compound; space group; theory; average DOS within approximately ±0.2 eV of the Fermi level [states/eV per atom]
Li6CS; P-6m2; r²SCAN; 0.095